First-principles data

Compound  Symmetry  Case  Theory  Remark  Result
L10 AuCu  P4/mmm  -2.4% uniaxial strain along [001], other dimensions held  revTPSS  -  mean density of states in a window of roughly ±0.2 eV centred on E$_F$ 0.286 states/eV per atom
omega-Nb  #191  -  LDA  -  mean density of states in a window of roughly ±0.2 eV centred on E$_F$ 0.882 states/eV per atom; mean magnitude of the group velocity on the Fermi surface 4.622 10⁵ m/s
Ba$_3$RhO$_6$  #12  -  optPBE-vdW  not the ground state  mean density of states in a window of roughly ±0.2 eV centred on E$_F$ 0.292 states/eV per atom; spin polarization ratio near the Fermi energy 12.23 %; highest spin moment of any atom 1.427 Bohr magnetons
TaGeSb  #129  -  PBEsol  -  mean density of states in a window of roughly ±0.2 eV centred on E$_F$ 0.298 states/eV per atom; arithmetic mean of the Voigt and Reuss shear moduli 89.15 GPa; polycrystalline Young's modulus (Hill) 220.8 GPa; stiffness matrix element C11 222.0 GPa; stiffness matrix element C12 100.7 GPa; stiffness matrix element C13 83.56 GPa
La$_2$AgSi  #225  -  HSE06  -  mean density of states in a window of roughly ±0.2 eV centred on E$_F$ 0.637 states/eV per atom; mean magnitude of the group velocity on the Fermi surface 3.382 10⁵ m/s
TaNb2Si2C5  P3m1  -  HSEsol  -  mean density of states in a window of roughly ±0.2 eV centred on E$_F$ 0.194 states/eV per atom
NbW$_2$CN$_2$  #8  -  optB86b-vdW  -  mean density of states in a window of roughly ±0.2 eV centred on E$_F$ 0.312 states/eV per atom
SrPtAs  #194  -  HSE06  -  mean density of states in a window of roughly ±0.2 eV centred on E$_F$ 0.541 states/eV per atom
Co$_2$TiSi$_2$  #139  using the Co$_2$HfSi$_2$ cell parameters  LDA  -  mean density of states in a window of roughly ±0.2 eV centred on E$_F$ 0.599 states/eV per atom
Ti$_2$NbAl$_3$  #65  -  MS2  -  mean density of states in a window of roughly ±0.2 eV centred on E$_F$ 0.640 states/eV per atom
W$_4$Mo  #69  -  mBEEF  -  mean density of states in a window of roughly ±0.2 eV centred on E$_F$ 0.490 states/eV per atom
CaLaPdCu  #38  -  HSE06  -  mean density of states in a window of roughly ±0.2 eV centred on E$_F$ 0.557 states/eV per atom; mean magnitude of the group velocity on the Fermi surface 4.362 10⁵ m/s
Hf3S2Se3Te  P3m1  -2.4% biaxial strain in the (0001) plane, other dimensions held  HSE06+D3(BJ)  -  mean density of states in a window of roughly ±0.2 eV centred on E$_F$ 0.140 states/eV per atom; total energy per atom referenced to zero strain 12.82 meV/atom; average in-plane normal stress (+ tensile, − compressive) -3.525 GPa
ZrPdGe  #187  -  LDA  -  mean density of states in a window of roughly ±0.2 eV centred on E$_F$ 0.437 states/eV per atom; mean magnitude of the group velocity on the Fermi surface 4.698 10⁵ m/s
Ta2PtCu3  R-3m  -  PBEsol  -  mean density of states in a window of roughly ±0.2 eV centred on E$_F$ 1.089 states/eV per atom; arithmetic mean of the Voigt and Reuss shear moduli 84.71 GPa; polycrystalline Young's modulus (Hill) 225.9 GPa; stiffness matrix element C11 315.9 GPa; stiffness matrix element C12 187.8 GPa; stiffness matrix element C13 169.2 GPa
HgSnSe  #67  +2% (001) biaxial strain, out-of-plane dimension fixed  r2SCAN  -  mean density of states in a window of roughly ±0.2 eV centred on E$_F$ 0.110 states/eV per atom